Computed values

With r2SCAN, we obtain for P_{i} in zircon (ZrSiO4) a Bader charge of the P atom (defect charge +3) of 2.45 e, a Bader charge of the P atom (defect charge +1) of 0.70 e, a Bader charge of the P atom (defect charge -1) of -0.49 e and a Bader charge of the P atom (defect charge -3) of -1.60 e.

Calculations on a neutral P atom on C's site in clean diamond(001)-2×1 (lateral cell area of 1.01 nm²) with r2SCAN+rVV10 (remark: a carrier lies partly on the slab's underside; includes a rearrangement of the surface; its electronic state is in doubt; the reference's carrier lies at the surface, so it depends on that one's depth) yield a Bader charge of the P atom (in the third atomic layer (under a dimer row)) of 3.19 e.

Calculations on P_{O} in cubic yttrium oxide (Ia-3, cubic) with r2SCAN yield a Bader charge of the P atom (defect charge +7) of 3.87 e.